## Zn₂AsBr (space group Pna2₁), lithium atom occupying a zinc lattice site
r²SCAN+rVV10, against HSE06's band edges results
defect acceptor level above the valence band edge: 0.95 eV
min(ET − EV, EC − ET) for the deepest defect level: 0.95 eV